First-principles data

a (010)-oriented Rb2HOBr surface (P21/m) (8.8-Å-thick slab) was studied in PET-OMAD-S (machine-learned potential), where its surface energy equals 0.21 J m-2. a (110)-oriented TaNbCrRu surface (P4mm) (6.6-Å-thick slab) was studied in MACE-MPA-0 (machine-learned potential), where its surface energy equals 2.19 J m-2. a (110)-oriented IrPtSi surface (F-43m) (11.9-Å-thick slab) was studied in vdW-DF (remark: doubtful: it includes the strain energy of another functional's geometry), where its surface energy equals 1.82 J m-2. Within HSE06, the (010) surface of Y5ZrN6 (C2/m) (5.1 Å film) (remark: doubtful: it includes the strain energy of another functional's geometry) is found to have a surface energy of 2.49 J m-2. Within r2SCAN, a (10-10)-oriented Mg3CuAl3Ge2 surface (P-62m) (17.4-Å-thick slab) is found to have a surface energy of 0.83 J m-2. Within PET-MAD-S 1.6 (machine-learned potential), a (11-20)-oriented SrMgPd2 surface (R-3m) (13.5-Å-thick slab) is found to have a surface energy of 0.99 J m-2. Within LDA, the (100) surface of MgPdGa (Pnma) (11.6 Å film) (remark: doubtful: it includes the strain energy of another functional's geometry) is found to have a surface energy of 1.42 J m-2. a (010)-oriented ordered Ga0.8Al0.2As surface (Cm) (8.1-Å-thick slab) was studied in r2SCAN+D3(BJ) (remark: doubtful: it includes the strain energy of another functional's geometry), where its surface energy equals 0.88 J m-2. Within PBEsol, the (101) surface of Y2Ti2O5S2 (I4/mmm) (11.1 Å film) is found to have a surface energy of 1.00 J m-2. a (100)-oriented Ti2Ni2Ga surface (P4/mbm) (10.0-Å-thick slab) was studied in r2SCAN, where its surface energy equals 2.38 J m-2. Within r2SCAN+SOC, a (10-10)-oriented Y2RuIn3 surface (P63/mmc) (10.0-Å-thick slab) (remark: doubtful: it includes the strain energy of another functional's geometry) is found to have a surface energy of 1.04 J m-2. a (110)-oriented SrMg4 surface (I4/m) (15.2-Å-thick slab) was studied in HSE06 (remark: doubtful: it includes the strain energy of another functional's geometry), where its surface energy equals 0.64 J m-2.